Simulation summary

formula & symmetry & system & method & remark & highest phonon wavenumber at q = 0 (without LO–TO splitting) [1/cm] \\
\hline
ordered CdS0.5Te0.5 & Pmn21 & at p = 1.5 GPa & DFT-HSE06 & without LO-TO splitting & 278 \\